{"compound": "ZrTa3C4", "space_group": "Cmmm", "system": "spin-orbit: if heavy", "method": "Ziman's formula (on r²SCAN's electron-phonon coupling, with PBEsol's spin-orbit correction)", "rise of the phonon-limited resistivity with temperature at 300 K in r2SCAN, with any correction for spin-orbit coupling [% per K]": 0.408}
{"compound": "Y2AlTe (yttrium aluminum telluride)", "space_group": "Cmcm", "method": "r2SCAN meta-GGA", "free path beyond which half of the heat is carried at 300 K by the Boltzmann equation in r2SCAN [nm]": 30.8, "share of the heat-carrying phonons' scattering that is by four-phonon collisions at 300 K by the Boltzmann equation in r2SCAN [%]": 9.0}